Within SevenNet-0+D3(BJ) (machine-learned potential), CuAgF6 (#148) is found to have an E_form of -1.09 eV atom⁻¹.

A neutral missing Ti atom (v_Ti) (site 1 of 3) in ordered Hf0.2Zr0.2Ti0.6N (#107) (50 atoms per supercell) was studied in HSE06, where its density of electronic states g(E) within roughly 0.4 eV on either side of the Fermi level equals 0.287 states/eV per atom.

The (001) face of InCu5Au6 (#10) (19.9-Å-thick slab) was studied in r2SCAN+rVV10, where its density of electronic states g(E) within roughly 0.2 eV on either side of the Fermi level equals 0.298 states/eV per atom.

Within r2SCAN, Li substituting for Cu (site 6 of 7) in Pt5Cu7 (P3m1) (4.76% Li) is found to have a cell length a of 2.689 angstrom, a lattice constant c of 25.52 angstrom, an average distance from the dopant site to its 12 nearest neighbors of 2.660 angstrom and a change in cell volume per atom of -0.087 %.

A Ga-on-Mo substitution (Ga_Mo) (6-fold site) in Mo3B2 (#127) (1/18 substitution) was studied in HSE06, where its substitution energy E_sub equals 2.23 eV.

The (11-20) face of Ni3Pt3Fe (#160) (6.6-Å-thick slab) was studied in PBEsol (remark: doubtful: the cell isn't fully relaxed), where its magnetization M equals 0.87 Bohr magnetons per atom.

A Ge-on-As substitution (Ge_As) (next to 1 Cs, 3 K and 7 Rb) in ordered Cs0.5Rb1.5KAs (#156) (1/8 substitution) was studied in LDA (remark: doubtful: it includes the strain energy of another functional's geometry), where its substitution energy E_sub equals 1.98 eV.

The (001) face of AlGa2Sr (#62) (17.2-Å-thick slab) was studied in r2SCAN+SOC, where its vacuum work function equals 3.53 eV.

An Au-on-Ir substitution (Au_Ir) in A15 IrTi3 (#223) (1/8 substitution) was studied in LDA (remark: doubtful: it includes the strain energy of another functional's geometry), where its substitution energy E_sub equals 0.67 eV.

Within HSE06, a Fe-on-Ta substitution (Fe_Ta) (7-fold site) in Ta3B4 (#71) (1/15 substitution) is found to have a density of electronic states g(E) within roughly 0.4 eV on either side of the Fermi level of 0.208 states/eV per atom, a spin polarization P close to the Fermi level of -12.20 %, a net spin magnetization integrated over the cell of 3.569 μ_B and a maximum site-projected spin moment of 3.242 μ_B.

Within HSE06, a film with its surfaces parallel to the (100) planes of CoScC2 (thickness ≈ 12 Å, Ir substituted for the outermost Co) is found to have a vacuum work function of 4.29 eV.

Within LDA, rock-salt InAs (Fm-3m) is found to have a density of electronic states g(E) within roughly 0.4 eV on either side of the Fermi level of 0.485 states/eV per atom.

The (311) face of PtMn3 (#221) (5.4-Å-thick slab) was studied in PBEsol (remark: doubtful), where its magnetization M equals 1.27 Bohr magnetons per atom.

Within PBEsol, the (001) face of Ag2Gd (#139) (13.9-Å-thick slab) is found to have an E_surf of 1.30 J/m².

ordered Al0.25Ga0.75P0.5As0.5 (#139) was studied in vdW-DF3-opt2 (remark: doubtful: the cell and its end members may not have kept one structure), where its energy relative to the composition-weighted average of Al2PAs and Ga2PAs in their P4/mmm forms equals 8.381 meV/atom.

The (100) face of Al2GaIn3N6 (#5) (9.9-Å-thick slab) was studied in r2SCAN+D3(BJ), where its computed bandgap equals 1.15 eV.

The (10-10) face of GaIrFe (#189) (10.3-Å-thick slab) was studied in r2SCAN, where its magnetization M equals 1.20 Bohr magnetons per atom.

Within HSE06, Sr3AsSb (#59) is found to have a hole effective mass mh* harmonically averaged over directions of 0.976 m_0.

Within rev-vdW-DF2, the (110) face of ordered SnSe0.25Te0.75 (#13) (11.1-Å-thick slab) is found to have an E_vac − E_CBM of 3.92 eV.

CsBC4N4 (#15) was studied in optB88-vdW, where its computed largest eigenvalue gap in the neighborhood of the Fermi level equals 6.594 eV and its computed energy gap between occupied and unoccupied states equals 6.594 eV.

Within r2SCAN, WMoSrS6 (#5) (remark: doubtful) is found to have a hole effective mass mh* harmonically averaged over directions of 0.641 m_0.

Within HSE06, the (11-20) surface of RbMgIrCl6 (P312) (6.3 Å film) is found to have an E_vac − E_VBM of 7.25 eV.

A neutral La antisite on the Ba site (La_Ba) in TaLaBa2O6 (#148) (30 atoms per supercell) was studied in DD-r2SCANH (remark: doubtful), where its net spin magnetization integrated over the cell equals 1 μ_B.

The (010) surface of MgCd4Se2Te3 (Cm) (4.5 Å film) was studied in PBEsol+D3(BJ), where its E_vac − E_CBM equals 3.23 eV.